BaSr5Se3Te3 (Cm) | optB88-vdW (remark: doubtful: it includes the strain energy of another functional's geometry) | enthalpy of mixing ΔH_mix from the R-3m end members Ba2SeTe and Sr2SeTe 7.909 meV per atom
Sr2Ba4Se3Te3 (P-1) | HSE06 (remark: doubtful: it includes the strain energy of another functional's geometry) | enthalpy of mixing ΔH_mix from the R-3m end members Ba2SeTe and Sr2SeTe 11.57 meV per atom